{"formula": "InGa2B3N6", "sg": "P3m1, No. 156", "xc": "PET-MAD-S 1.6 (machine-learned potential)", "bulk modulus B0 [GPa]": 227}